DFT results

With HSE06 + SOC, we obtain for n-type conduction in Ag2Te4O11 [#2] a Seebeck coefficient (1e+18 cm⁻³ doping, 900 K) of -689 μV K⁻¹, a Seebeck coefficient (1e+19 cm⁻³ doping, 900 K) of -491 μV K⁻¹, a Seebeck coefficient (1e+20 cm⁻³ doping, 900 K) of -295 μV K⁻¹ and a Seebeck coefficient (1e+21 cm⁻³ doping, 900 K) of -102 μV K⁻¹.